| Formula | Symmetry | Functional | Remark | Result |
|---|---|---|---|---|
| monoclinic NbOFBr2 | C2 | optB88-vdW | - | hole mass (harmonic mean over directions) 1.526 m_e |
| monoclinic ordered LiTlS0.5TeSe0.5 | C2 | r2SCAN+D4 | - | hole mass (harmonic mean over directions) 0.335 m_e |
| LiYAuGa | F-43m | DFT-LDA | - | hole mass (harmonic mean over directions) 0.300 m_e |
| monoclinic K2RbTlI4 | P2/m | r²SCAN | doubtful | hole mass (harmonic mean over directions) 2.079 m_e |
| ScInTe3 | Cmc21 | r2SCAN+rVV10 | - | hole mass (harmonic mean over directions) 0.404 m_e |
| orthorhombic ZnAgAsO4 | Cmcm | MS-B86bl | doubtful | hole mass (harmonic mean over directions) 3.058 m_e |
| CsScTe2 | R-3m | LAK | - | hole mass (harmonic mean over directions) 0.339 m_e |
| tetragonal Li2LaInO4 | I-42m | r2SCAN+D3(BJ)-ATM | doubtful | hole mass (harmonic mean over directions) 3.154 m_e |
| Sn4S5Se3 | Pm | r2SCAN+D3(BJ) | - | hole mass (harmonic mean over directions) 0.640 m_e |
| tetragonal CsSnCl3 | I4/mcm | rSCAN | - | hole mass (harmonic mean over directions) 0.142 m_e |
| tetragonal Ba2Lu2O5 | P4/mmm | GGA-PBEsol | - | hole mass (harmonic mean over directions) 1.532 m_e; shear modulus (Hill average) 25.75 GPa; Young's modulus (Hill average) 71.42 GPa; elastic constant C11 151.2 GPa; elastic constant C12 146.9 GPa |
| orthorhombic Rb3TaSe2Po2 | Fmm2 | WC | - | hole mass (harmonic mean over directions) 0.757 m_e |
| Cd2Zn2S3Se | Cmm2 | DFT-LDA | - | hole mass (harmonic mean over directions) 0.255 m_e; shear modulus (Hill average) 24.86 GPa; Young's modulus (Hill average) 66.82 GPa; Poisson's ratio (Hill average) 0.344; longitudinal speed of sound in a polycrystal 4.583 km/s |
| orthorhombic Ba2CaF6 | Immm | r2SCAN+D3(BJ)-ATM | doubtful | hole mass (harmonic mean over directions) 4.488 m_e |
| tetragonal HfTiZrNi4Sb4 | I-4 | r2SCAN+rVV10 | doubtful | hole mass (harmonic mean over directions) 0.697 m_e |
| rhombohedral BaZnS2O8 | R-3 | HSE | doubtful | hole mass (harmonic mean over directions) 2.061 m_e |
| monoclinic RbNa2Sc3Se6 | Cm | TASK | doubtful | hole mass (harmonic mean over directions) 0.520 m_e |
| tetragonal BaTaNO2 | P4mm | GGA-PBEsol | - | hole mass (harmonic mean over directions) 0.498 m_e; shear modulus (Hill average) 96.21 GPa; Young's modulus (Hill average) 236.6 GPa; elastic constant C11 359.2 GPa; elastic constant C12 113.1 GPa; elastic constant C13 94.68 GPa |
| tetragonal Li3NbO4 | I-42m | GAM | doubtful | hole mass (harmonic mean over directions) 2.259 m_e |
| monoclinic K2LaBiS4 | P2/m | DFT-LDA | doubtful | hole mass (harmonic mean over directions) 0.721 m_e |
| monoclinic Cd4Zn2Se3STe2 | C2 | GGA-PBEsol | - | hole mass (harmonic mean over directions) 0.147 m_e; shear modulus (Hill average) 18.12 GPa; Young's modulus (Hill average) 48.76 GPa; highest zone-centre vibration of the computed cell 263.1 cm⁻¹; energy of mixing from Cd2ZnS2Te and Cd2ZnSe2Te in the Imm2 structure 1.291 meV/atom; Poisson's ratio (Hill average) 0.346 |
| Cd2Zn3Se3Te2 | R3m | MGGAC | - | hole mass (harmonic mean over directions) 0.418 m_e |
| orthorhombic AgAuCuNbTe4 | P222 | GGA-PBEsol | - | hole mass (harmonic mean over directions) 0.373 m_e; shear modulus (Hill average) 17.04 GPa; Young's modulus (Hill average) 42.95 GPa; Poisson's ratio (Hill average) 0.260; longitudinal speed of sound in a polycrystal 2.724 km/s |
| tetragonal ordered AlP0.5As0.25Sb0.25 | P-4m2 | MGGAC | - | hole mass (harmonic mean over directions) 0.421 m_e |
| rhombohedral SrAsH | R3m | r²SCAN | - | hole mass (harmonic mean over directions) 0.291 m_e |
| Zn7S2Se2Te3 | R3m | r²SCAN | - | hole mass (harmonic mean over directions) 0.321 m_e |
| AgCuBi2S2Te2 | C2 | r²SCAN | - | hole mass (harmonic mean over directions) 0.641 m_e |
| monoclinic Cd2La2CuAgP4 | Cm | r2SCAN+rVV10 | - | hole mass (harmonic mean over directions) 0.299 m_e |
| hexagonal KGeAs | P63mc | GGA-PBEsol | - | hole mass (harmonic mean over directions) 0.261 m_e; shear modulus (Hill average) 22.20 GPa; Young's modulus (Hill average) 54.88 GPa; elastic constant C11 71.10 GPa; elastic constant C12 21.74 GPa |
| trigonal GaSnIO6 | P312 | r²SCAN | - | hole mass (harmonic mean over directions) 0.530 m_e |
| MgZn3Te2SSe | Amm2 | AK13 | - | hole mass (harmonic mean over directions) 0.435 m_e |
| cubic NaCaHgSb | F-43m | r2SCAN+rVV10 | - | hole mass (harmonic mean over directions) 0.146 m_e |